Simulation summary

optB88-vdW//r2SCAN+rVV10 run on amorphous SiO2 with 4.1 OH per nm², reaction O-H* + MoOF4 → O-MoOF3* + HF, 1.45 nm² cell (remark: not checked against measurements; one patch of a glass that a learned potential made; the slab has a lower form) finished: reaction energy to the adsorbed products, relative to the separated reactants = -0.70 eV, net reaction energy with reactants and products at infinite separation = -0.46 eV, ΔE_des (gaseous product) = 0.25 eV
rev-vdW-DF2 run on decomposition of surface-bound CH3CO to surface-bound CH2CO and hydrogen adatom on W(110) (remark: not checked against measurements) finished: reaction energy E_rxn, non-interacting separate adsorbates = -0.23 eV
RPBE//rev-vdW-DF2 run on reaction Ru(CH2CHCH2)(cod)* → Ru(CH2CHCH2)* + cod* on Ru(0001), cod: 1,5-cyclooctadiene (remark: this method puts whole depositions too far uphill) finished: reaction energy E_rxn, non-interacting separate adsorbates = -0.31 eV
rev-vdW-DF2 run on the reaction Zn(C2H5)2* + MoF5* → Zn(C2H5)2F* + MoF4* on Mo(110) (remark: this method puts whole depositions too far uphill; a bond is so stretched that an adsorbate may be little more than its pieces) finished: reaction energy E_rxn, non-interacting separate adsorbates = -0.42 eV